tetragonal BaScSi (P4/nmm, #129), substitutional Sb impurity at the Si site (Sb_Si), 1/8 substitution
functional: mBEEF
remark: doubtful: it includes the strain energy of another functional's geometry
ΔE_sub: -0.8 eV